DFT results

| crystal | space group | theory | result |
|---|---|---|---|
| ThFeCo2Ni2 | Cmmm | r²SCAN | net spin moment 0.0 μB per atom |
| LuZrNS2 | P4/nmm | HSE | ΔEf -1.8 eV per atom |
| PBr2Cl11 | C2 | r²SCAN+D4 | net spin moment 0.0 μB per atom |
| Mn4Si | Cmcm | r²SCAN | ΔEf -0.2 eV per atom |